First-principles data

When monoclinic MoFeLaSrO6 (P21) is calculated with r2SCAN+U, the ρ_calc is 6.28 g/cm3 and the decomposition energy (negative if stable) is 17 meV atom⁻¹.
We ran r²SCAN on orthorhombic SrCsBr3 (Pnma) and found that its ρ_calc is 3.72 g/cm3, its decomposition energy (negative if stable) is -1 meV atom⁻¹ and its cohesion energy is 3.59 eV per atom.
We ran r2SCAN+U+rVV10 on trigonal NbSnCoO6 (P321) and found that its ρ_calc is 6.37 g/cm3 and its decomposition energy (negative if stable) is 26 meV atom⁻¹.
When HfSnMoTe6 (P3) is calculated with r2SCAN+rVV10, the ρ_calc is 7.09 g/cm3, the decomposition energy (negative if stable) is 33 meV atom⁻¹, the cohesion energy is 3.93 eV per atom and the N(EF) is 0.14 per eV per atom.
When TbTiVN4 (R3m) is calculated with r²SCAN, the ρ_calc is 5.96 g/cm3, the decomposition energy (negative if stable) is 192 meV atom⁻¹ and the N(EF) is 0.22 per eV per atom.
When orthorhombic Al3Pt2Si (Pmma) is calculated with r²SCAN, the ρ_calc is 8.28 g/cm3, the decomposition energy (negative if stable) is 15 meV atom⁻¹, the cohesion energy is 5.35 eV per atom and the N(EF) is 0.35 per eV per atom.
When rhombohedral Ca3AsP (R3c) is calculated with r²SCAN, the ρ_calc is 2.51 g/cm3, the decomposition energy (negative if stable) is 38 meV atom⁻¹ and the cohesion energy is 3.82 eV per atom.
When tetragonal ZnPd4Ni3 (P4/mmm) is calculated with GGA-PBEsol, the ρ_calc is 10.75 g/cm3 and the N(EF) is 1.48 per eV per atom.
When cubic Be3Co (Pm-3m) is calculated with GGA-PBEsol, the ρ_calc is 4.38 g/cm3, the decomposition energy (negative if stable) is 48 meV atom⁻¹ and the N(EF) is 0.55 per eV per atom.
When rhombohedral Bi7Rh7V6 (R3) is calculated with DFT-LDA, the ρ_calc is 10.66 g/cm3 and the N(EF) is 0.64 per eV per atom.
We ran r2SCAN+rVV10 on orthorhombic SnHgLi2Te4 (Pmn21) and found that its ρ_calc is 5.37 g/cm3, its decomposition energy (negative if stable) is 6 meV atom⁻¹ and its cohesion energy is 2.71 eV per atom.
We ran r²SCAN on Ba7Tc8O24 (Pm-3m) and found that its ρ_calc is 6.90 g/cm3, its decomposition energy (negative if stable) is 32 meV atom⁻¹, its cohesion energy is 5.70 eV per atom and its N(EF) is 0.47 per eV per atom.